Computed values

We ran harmonic transition-state theory on r2SCAN+rVV10//rev-vdW-DF2 on the elementary step MoO$_2$Cl$_2$* → MoO$_2$Cl* + Cl* on NH-covered Mo(110) with 10.7 preadsorbed NH per nm² (supercell area of 1.12 nm²) (remark: the same calculation in rev-vdW-DF2 missed its lab check on clean surfaces' barriers; the layer rearranges into a higher form than its reference, and a lower one may exist; only an estimate, as no saddle converged; may be too fast, as any rise to the separated fragments isn't counted) and found that its log10 k$_f$(200 °C) in s⁻¹ is 4.0, its log10 k$_f$(300 °C) in s⁻¹ is 5.6, its log10 k$_f$(400 °C) in s⁻¹ is 6.8 and its log10(reaction probability per collision from the gas) at 300 °C, site blocking by the layer ignored is 0.0.